DFT results

- [1-100] symmetric tilt grain boundary with boundary plane (11-21) in hcp Ru: DFT (r2SCAN) minimum Ru–Ru separation 2.52 Å